Crystal, Symmetry, Method, Result
Al8NiZr2, P4/mmm, MACE-MPA-0 (machine-learned potential), softest optical mode frequency at q = 0 (negative if unstable) 111.9 1/cm
Hf4AsGeN2, P-6m2, r²SCAN, formation energy from the elements -1.29 eV atom⁻¹